First-principles data

formula; symmetry; case; method; remark; formation energy E_f [eV]
Ba2GaNbO6; P4/mmm, No. 123; neutral Nb-site vacancy, 40-atom cell, chemical potentials of the pure elements; r2SCAN+D3(BJ); doubtful: it includes the strain energy of another functional's geometry; 16.39
Tl2CdGeSe4; I-42m, No. 121; neutral Tl-site vacancy, 32-atom cell, chemical potentials of the pure elements; DFT-LDA; doubtful: it includes the strain energy of another functional's geometry; 1.40